Calculated properties

[r²SCAN] Ba-Pt-Zn compound BaPt2Zn4 (#136), (100) facet, 11.8 Å film: theoretical band gap = 0.0 eV